Computed values

Crystal	Space group	experimental value	Functional	Remark	Heat of formation [eV atom⁻¹]
CaTiSiO5 (calcium titanium silicate)	C2/c	CaTiSiO5 (sphene): formation enthalpy = -2603.3 kJ/mol (298 K)	hybrid DFT (HSE06)	-	-3.19
B4 Ca2 Fe4 N1 O1	Cmmm	-	hybrid DFT (HSE06)	doubtful	-0.49
Br1 P1 Zn2	I-42d	-	r2SCAN+rVV10	-	-0.62
B2 iron monosilicide	-	FeSi (P213): formation enthalpy = -19.2 kcal/mol, or -0.416 eV/atom (298 K, listed as formation energy)	DFT (r2SCAN)	-	-0.28
Bi4 Ca1 O8 Sr1	Cm	-	LAK	doubtful: it includes the strain energy of another functional's geometry	-1.88
Hf3 In1 N1	Cmcm	-	DFT (r2SCAN)	-	-0.96
Hf1 N1 Ru1	P4/nmm	-	PET-MAD-S 1.6 (machine-learned potential)	-	-1.17
Al2 Cu1 Ir1	P4/mmm	-	hybrid DFT (HSE06)	doubtful: it includes the strain energy of another functional's geometry	-0.70
BeCd4Se2Te3	Cm	-	hybrid DFT (HSE06)	-	-0.63
Cs1 S1 Sb1 Te1	R3m	-	r2SCAN+SOC	-	-0.67
S3 Si1 Zn1	R-3	-	SevenNet-l3i5 (machine-learned potential)	-	-0.51
Cu1 Hf1 Ti1	P4/nmm	-	revTPSS	doubtful: it includes the strain energy of another functional's geometry	-0.12